Calculated properties

compound, system, functional, remark, initial-state Zn 1s binding-energy shift (relative to its element's mean in the defect-free film) [eV], initial-state Zn 1s binding-energy shift (relative to the same atom without the defect) [eV]
amorphous InGaZnO4 with a low mass density of 4.75 g cm⁻³, "Zn atom (bonded to 4 O and 1 H; to 5 O without the defect; 2.08 Å from the defect) at an O vacancy holding one H (charge -1; as H on metal; the missing O was bonded to 2 In, 1 Ga and 1 Zn; nearest metals Zn at 2.1 Å, Ga at 2.2 Å, In at 2.6 Å, Ga at 3.2 Å and In at 3.2 Å)", r2SCAN, "not checked against measurements; a learned potential made the glass; it may ionize in a larger cell; metals trap two of the electrons, and in HSE06 such forms are almost never as stable as charge +1; includes a lasting rearrangement of the glass; without the cell's charged background, about 0.2 eV higher per unit of positive charge; with the core hole its sign may differ", 0.16, 0.44